Simulation summary

Co3Bi (#2)
functional: r2SCAN+rVV10
computed E_gap: 0.00 eV

InRuO4 (P21/c)
functional: HSE
computed E_gap: 1.77 eV

Bi2InOsO7 (#38)
functional: HSE
computed E_gap: 1.39 eV

Mg3BeO4 (#36)
functional: HSE
computed E_gap: 6.02 eV

Co3TiS5 (#14), spin polarization neglected
functional: r2SCAN+rVV10
computed E_gap: 0.00 eV

Al2SnSi2 (#194)
functional: r²SCAN
computed E_gap: 0.00 eV

La2CuMnO6 (#2)
functional: HSE
computed E_gap: 2.50 eV

Re3HSe4 (#12)
functional: HSE
computed E_gap: 1.60 eV

LiCl (#220)
functional: r2SCAN+rVV10
computed E_gap: 6.41 eV
measured: LiCl (NaCl structure, Fm-3m): band gap 9.4 eV

TiZnSn6 (#41)
functional: r²SCAN
computed E_gap: 0.00 eV

Zr2NI2 (#164)
functional: rev-vdW-DF2
computed E_gap: 0.00 eV

KSnN (P63mc)
functional: r²SCAN
computed E_gap: 1.52 eV